1. cubic aluminium arsenide (F-43m, no. 216), Mn_Al at the As core of the 90° Shockley partial dislocation, Burgers vector 1/6⟨112⟩, line along ⟨110⟩, glide plane (111), core structure: glide set, with the double-period reconstruction, one defect per 16.1 Å of line: r2SCAN meta-GGA (remark: not checked against measurements) charge transition level ε(+1/0) in the bulk, relative to the VBM 0.06 eV, charge transition level ε(0/-1) in the bulk, relative to the VBM 0.38 eV
2. cubic elemental silicon (Fd-3m, no. 227), interstitial La in the core of the full 60° dislocation, Burgers vector 1/2⟨110⟩, line along ⟨110⟩, glide plane (111), core structure: glide set, with a 5/7 ring and its core atoms paired along the line, one defect per 15.4 Å of line: r2SCAN meta-GGA (remark: not checked against measurements) charge transition level ε(+1/0) in the bulk, relative to the VBM 0.43 eV, charge transition level ε(0/-1) in the bulk, relative to the VBM 0.70 eV
3. cubic gallium(III) phosphide (F-43m, no. 216), substitutional Si on the P site at the P-core 90° Shockley partial, Burgers vector 1/6⟨112⟩, line along ⟨110⟩, glide plane (111), core structure: glide set, with the double-period reconstruction, one defect per 15.4 Å of line: r2SCAN meta-GGA (remark: not checked against measurements) charge transition level ε(0/-1) in the bulk, relative to the VBM 0.08 eV
4. hexagonal carborundum (P63mc, no. 186), chlorine on the carbon sublattice at the C core of a basal 90° Shockley partial, 4H polytype, Burgers vector 1/3⟨1-100⟩, line along ⟨11-20⟩, glide plane (0001), core structure: glide set, with the single-period reconstruction, one defect per 12.3 Å of line: HSE06 on r2SCAN geometries (remark: not checked against measurements) charge transition level ε(+1/0) in the bulk, relative to the VBM 2.52 eV, charge transition level ε(0/-1) in the bulk, relative to the VBM 2.86 eV
5. GaN (P63mc), F on N's site at the threading screw (c-type) dislocation, Burgers vector [0001], line along [0001], lowest core structure found, one defect per 10.4 Å of line: r2SCAN meta-GGA (remark: not checked against measurements) charge transition level ε(+1/0) at the dislocation core, relative to the bulk VBM 1.10 eV, charge transition level ε(+2/0) in the bulk, relative to the VBM 2.10 eV
6. cubic gallium(III) arsenide (F-43m, no. 216), Ti_Ga at the As core of the 90° Shockley partial dislocation, Burgers vector 1/6⟨112⟩, line along ⟨110⟩, glide plane (111), core structure: glide set, with the double-period reconstruction, one defect per 16.0 Å of line: r2SCAN meta-GGA (remark: not checked against measurements) charge transition level ε(+1/0) in the bulk, relative to the VBM 0.37 eV
7. cubic aluminium antimonide (F-43m, no. 216), substitutional S on the Sb site at the Sb-core 30° Shockley partial, Burgers vector 1/6⟨112⟩, line along ⟨110⟩, glide plane (111), core structure: glide set, with its core atoms paired along the line, one defect per 17.5 Å of line: r2SCAN meta-GGA (remark: not checked against measurements) charge transition level ε(+1/-1) in the bulk, relative to the VBM 1.23 eV
8. C (Fd-3m), interstitial C at the Lomer edge dislocation, Burgers vector 1/2⟨110⟩, line along ⟨110⟩, glide plane (001), core structure: 5/7 ring, one defect per 10.1 Å of line: r2SCAN meta-GGA (remark: not checked against measurements; the crystal between the cell's cores is strongly sheared) charge transition level ε(+1/0) at the dislocation core, relative to the bulk VBM 0.22 eV, charge transition level ε(0/-1) at the dislocation core, relative to the bulk VBM 2.46 eV, charge transition level ε(-1/-2) at the dislocation core, relative to the bulk VBM 3.28 eV, charge transition level ε(+1/0) in the bulk, relative to the VBM 0.61 eV, charge transition level ε(0/-1) in the bulk, relative to the VBM 3.69 eV
9. cubic gallium(III) antimonide (F-43m, no. 216), substitutional Te on the Sb site at the Sb-core 30° Shockley partial, Burgers vector 1/6⟨112⟩, line along ⟨110⟩, glide plane (111), core structure: glide set, with its core atoms paired along the line, one defect per 17.3 Å of line: HSE06 on r2SCAN geometries (remark: not checked against measurements; includes the potential of a charged line, which depends on the cell; an electronic state is unsure) charge transition level ε(+1/-1) at the dislocation core, relative to the bulk VBM 0.19 eV
10. cubic indium(III) phosphide (F-43m, no. 216), Cu substituting for In at the P core of the full 60° dislocation, Burgers vector 1/2⟨110⟩, line along ⟨110⟩, glide plane (111), core structure: glide set, with a 5/7 ring and a single period, one defect per 16.7 Å of line: HSE06 on r2SCAN geometries (remark: not checked against measurements; includes the potential of a charged line, which depends on the cell) charge transition level ε(+2/0) at the dislocation core, relative to the bulk VBM 1.09 eV
11. hexagonal aluminium nitride (P63mc, no. 186), sulfur on the nitrogen sublattice at a threading mixed dislocation with b = 1/3⟨11-23⟩, 1/3⟨11-23⟩ dislocation on (1-100), line parallel to [0001], energetically preferred core among those found, defect–defect distance along the line 10.0 Å: r2SCAN meta-GGA (remark: not checked against measurements) charge transition level ε(+1/0) at the dislocation core, relative to the bulk VBM 2.05 eV, charge transition level ε(0/-1) at the dislocation core, relative to the bulk VBM 2.76 eV